YCdScO$_4$ (yttrium cadmium scandium oxide) (#62) was studied in r²SCAN, where its magnetic moment per atom equals 0.00 Bohr magnetons per atom.
Within r²SCAN, ScPt$_2$Al intermetallic (#194) is found to have a magnetic moment per atom of 0.00 Bohr magnetons per atom.
TiSnSi$_2$Se$_6$ (#163) was studied in r2SCAN+rVV10, where its magnetic moment per atom equals 0.00 Bohr magnetons per atom.
Within HSE06, BaSn$_2$O$_5$ (barium tin oxide) (#64) is found to have a magnetic moment per atom of 0.00 Bohr magnetons per atom.
Within r²SCAN, CaBi$_2$O$_4$ (calcium bismuth oxide) (#12) is found to have a magnetic moment per atom of 0.00 Bohr magnetons per atom.
LiZn$_2$AlS$_4$ (lithium zinc aluminum sulfide) (#82) was studied in r2SCANh, where its magnetic moment per atom equals 0.00 Bohr magnetons per atom.
Ca$_7$Si$_{16}$O$_{39}$ (#146) was studied in PBEsol, where its magnetic moment per atom equals 0.00 Bohr magnetons per atom.
CuZn$_2$GaS$_4$ (copper zinc gallium sulfide) (#17) was studied in r²SCAN, where its magnetic moment per atom equals 0.00 Bohr magnetons per atom.
ordered W$_{0.25}$Mo$_{0.75}$ (#225) was studied in r²SCAN, where its magnetic moment per atom equals 0.00 Bohr magnetons per atom.
NaC4 (Pmma) was studied in r2SCAN+rVV10, where its magnetic moment per atom equals 0.00 Bohr magnetons per atom.
Within r2SCAN+U, Pb$_3$Mn$_2$V$_2$SiO$_{12}$ (#142) (remark: the magnetic order is undecided) is found to have a magnetic moment per atom of 0.50 Bohr magnetons per atom.
Fe5CoB2 (Pmmm) was studied in r²SCAN, where its magnetic moment per atom equals 1.82 Bohr magnetons per atom.
In$_2$NbS$_2$ (indium niobium sulfide) (#194) was studied in vdW-DF-cx, where its magnetic moment per atom equals 0.00 Bohr magnetons per atom.
Zn$_4$OS$_3$ (#215) was studied in r²SCAN, where its magnetic moment per atom equals 0.00 Bohr magnetons per atom.
Within r²SCAN, lithium metavanadate (#14) is found to have a magnetic moment per atom of 0.00 Bohr magnetons per atom.
Within r2SCAN+rVV10, NaLi$_2$Bi intermetallic (#225) is found to have a magnetic moment per atom of 0.00 Bohr magnetons per atom.